DFT results

Q: What does DFT (PBEsol) give for CO2 (C2/c)?
A: The hole mass (harmonic mean over directions) is 1.869 m_e.